DFT results

| compound | system | functional | remark | result |
|---|---|---|---|---|
| fluorinated monoclinic HfO2(001), with 7.6 bridging F per nm² | C atom (in C5HF6O2; bonded to 3 F and C; C-F 1.32 to 1.39 Å, C-C 1.55 Å) of reacted hexafluoroacetylacetone (enol) (split into C5HF6O2 (on Hf) and H (on O)), coverage 0.95 per nm² | r2SCAN ΔSCF on r2SCAN+rVV10 geometries | not checked against measurements; one of several forms of this termination; the surface is metastable, as it has a lower form; other products may be lower; less sure, as electrons probably drifted into a level that the hole pulls down | shift in C 1s binding energy from that of C bonded to 3 F and C in hexafluoroacetylacetone vapor (1.34, 1.34, 1.34 and 1.52 Å from its non-hydrogen neighbors) -0.67 eV; final-state (screening) part of the C 1s shift (relative to C bonded to 3 F and C in gaseous Hhfac, 1.34, 1.34, 1.34 and 1.52 Å from its heavy neighbours) -1.27 eV |
| adsorbate-free W (110) facet | C atom (bonded to 2 H and C, and to 3 W of the surface; one of 2 alike) of intact adsorbed (2,4-dimethylpentadienyl)(ethylcyclopentadienyl)ruthenium, adsorbate coverage of 0.88 per nm² | r2SCAN ΔSCF on r2SCAN+rVV10 geometries | not checked against measurements; partly dissociated, with a bond stretched by over 18% | core-level C 1s binding-energy shift (relative to C bonded to 2 H, C and Ru in gaseous Ru(EtCp)(dmpd), after adding the adsorbate-free surface's work function) 0.36 eV; initial-state part of the C 1s shift (relative to C bonded to 2 H, C and Ru in gaseous Ru(EtCp)(dmpd), after adding the adsorbate-free surface's work function) 2.71 eV; final-state (screening) part of the C 1s shift (relative to C bonded to 2 H, C and Ru in gaseous Ru(EtCp)(dmpd), after adding the adsorbate-free surface's work function) -2.35 eV |
| adsorbate-free Cu (111) facet | C atom (bonded to 2 C, and to 3 Cu of the surface; one of 2 alike) of intact adsorbed 3-hexyne, adsorbate coverage of 0.67 per nm² | r2SCAN ΔSCF on r2SCAN+rVV10 geometries | not checked against measurements | core-level C 1s binding-energy shift (relative to C bonded to 2 C in gaseous hexyne, after adding the adsorbate-free surface's work function) -1.31 eV; initial-state part of the C 1s shift (relative to C bonded to 2 C in gaseous hexyne, after adding the adsorbate-free surface's work function) 2.29 eV; final-state (screening) part of the C 1s shift (relative to C bonded to 2 C in gaseous hexyne, after adding the adsorbate-free surface's work function) -3.60 eV |
| adsorbate-free Ir (111) facet | C atom (bonded to 3 H and N; one of 6 alike) of intact adsorbed ZrCp(NMe2)3, adsorbate coverage of 0.98 per nm² | PBEsol ΔSCF on r2SCAN+rVV10 geometries | not checked against measurements; at best metastable, as a reacted form is lower | C 1s XPS chemical shift vs. C bonded to 3 H and N in gas-phase CpZr[N(CH3)2]3 (adsorbate-free surface work function added) 0.03 eV |
| hydroxylated α-Al2O3(0001), with 15.3 bridging OH per nm² | C atom (in a molecule with no bond to the surface; bonded to 3 H and C) of intact adsorbed BuOH, coverage 0.73 per nm² | HSE06 ΔSCF on r2SCAN+rVV10 geometries | not checked against measurements | core-level C 1s binding-energy shift (relative to C bonded to 3 H and C in gaseous BuOH) -0.73 eV |
| bare monoclinic-phase ZrO2 (-111) substrate | C atom (bonded to 3 H and C; 1.8 Å above the adsorbate-free surface's top heavy atom) of intact adsorbed GaEt3, adsorbate coverage of 0.75 per nm² | r2SCAN ΔSCF on r2SCAN+rVV10 geometries | not checked against measurements | C 1s BE shift from TEGa vapor (reference atom: C bonded to 3 H and C) -0.70 eV; initial-state part of the C 1s shift (relative to C bonded to 3 H and C in gaseous GaEt3) 0.63 eV; final-state effect on the C 1s BE shift relative to C bonded to 3 H and C in gaseous GaEt3 -1.33 eV |
| adsorbate-free Ru (0001) facet | C atom (bonded to 2 H, C and Si) of intact adsorbed (3-aminopropyl)triethoxysilane, adsorbate coverage of 0.63 per nm² | RPBE ΔSCF on r2SCAN+rVV10 geometries | not checked against measurements | core-level C 1s binding-energy shift (relative to C bonded to 2 H, C and Si in gaseous APTES, after adding the adsorbate-free surface's work function) -0.05 eV |
| β-Si3N4(0001) termination carrying 6.0 NH2 + 6.0 NH per nm² | C atom (in C6H18N3Ti; bonded to 3 H and N; one of 6 alike) of the adsorbed product of the step N-H* + Ti(NMe2)4 → N-Ti(NMe2)3* + HNMe2, adsorbate coverage of 0.67 per nm² | HSE06 ΔSCF on r2SCAN+rVV10 geometries | not checked against measurements; the product may have lower forms | core-level C 1s binding-energy shift relative to C bonded to 3 H and N in gaseous Ti(NMe2)4, a mean over 8 such atoms -0.90 eV |
| amorphous HfO2 between Ti3AlC(001) electrodes | C atom (bonded to 6 Ti at 2.07 to 2.12 Å; 2.9 Å from the defect's centre; 2.0 Å into the electrode from the electrode's outer plane) at interstitial H (4.0 Å into the electrode from the electrode's outer plane) in a stack | LAK ΔSCF on r2SCAN geometries | atoms' shifts narrowly missed their lab check; one small model of the interface; the stack's own moments are left out | EB(C 1s, with defect) − EB(C 1s, same atom without defect) 0.03 eV |
| α-cristobalite SiO2(101) with 2.4 OSiMe3 and 2.4 OH per nm² | C atom (in a molecule with no bond to the surface; bonded to 2 H, N and C) of intact adsorbed (3-aminopropyl)triethoxysilane, coverage 0.61 per nm² | PBEsol ΔSCF on r2SCAN+rVV10 geometries | not checked against measurements; one of several forms of this termination | core-level C 1s binding-energy shift (relative to C bonded to 2 H, N and C in gaseous APTES) -0.56 eV |
| (OH + H)/Si(100)-(2×1) (one pair per dimer, all OH on one side of the row) | C atom (bonded to 3 H and B; one of 3 alike) of intact adsorbed BMe3, adsorbate coverage of 0.85 per nm² | HSE06 ΔSCF on r2SCAN+rVV10 geometries | not checked against measurements; the surface is metastable, as it has a lower form | core-level C 1s binding-energy shift (relative to C bonded to 3 H and B in gaseous BMe3) -2.33 eV |
| adsorbate-free Pd (111) facet | C atom (in C2H5; bonded to 2 H and C, and to Pd of the surface; one of 2 alike) of reacted AlEt3 (split into C2H5Al (on Pd) and 2 × C2H5 (on Pd)), adsorbate coverage of 0.95 per nm² | r2SCAN ΔSCF on r2SCAN+rVV10 geometries | not checked against measurements; other products may be lower | core-level C 1s binding-energy shift (relative to C bonded to 2 H, C and Al in gaseous AlEt3, after adding the adsorbate-free surface's work function) -0.90 eV; initial-state part of the C 1s shift (relative to C bonded to 2 H, C and Al in gaseous AlEt3, after adding the adsorbate-free surface's work function) 2.29 eV; final-state (screening) part of the C 1s shift (relative to C bonded to 2 H, C and Al in gaseous AlEt3, after adding the adsorbate-free surface's work function) -3.19 eV |
| bare Mo(110) | C atom (bonded to H and 2 C, and to Mo of the surface; C-C 1.45 Å, C-surface Mo 2.20 Å; one of 3 alike) of intact adsorbed aniline, coverage 0.89 per nm² | r2SCAN ΔSCF on r2SCAN+rVV10 geometries | not checked against measurements | core-level C 1s binding-energy shift (relative to C bonded to H and 2 C in gaseous aniline, a mean over 3 such atoms, after adding the adsorbate-free surface's work function) -0.88 eV; initial-state part of the C 1s shift (relative to C bonded to H and 2 C in gaseous aniline, a mean over 3 such atoms, after adding the adsorbate-free surface's work function) 1.80 eV; final-state (screening) part of the C 1s shift (relative to C bonded to H and 2 C in gaseous aniline, a mean over 3 such atoms, after adding the adsorbate-free surface's work function) -2.68 eV |
| hydroxylated anatase TiO2(001), with 4.7 terminal OH per nm² | C atom (in C2H6Al; bonded to 3 H and Al; C-Al 1.95 Å) of the adsorbed product of the step O-H* + AlMe3 → O-AlMe2* + CH4, coverage 0.78 per nm² | r2SCAN ΔSCF on r2SCAN+rVV10 geometries | not checked against measurements; the real surface's full reconstruction is left out; the product may have lower forms | C 1s core-level shift (CLS) referenced to C coordinated by 3 H and Al in the free AlMe3 molecule -1.44 eV; initial-state contribution to the C 1s core-level shift relative to C bonded to 3 H and Al in gas-phase AlMe3 -0.37 eV; screening contribution to the C 1s CLS relative to gas-phase trimethylaluminum (C bonded to 3 H and Al) -1.07 eV |
| SiO2/4H-SiC(1-100) interface | C atom (bonded to 4 Si at 1.86 to 1.95 Å; 3.1 Å from the defect's centre; 3.7 Å into the 4H-SiC from the interface) at a C vacancy (charge +2; 5.6 Å into the 4H-SiC from the interface) in a stack | HSE06 ΔSCF | atoms' shifts narrowly missed their lab check; one small model of the interface | EB(C 1s, with defect) − EB(C 1s, same atom without defect) 0.91 eV |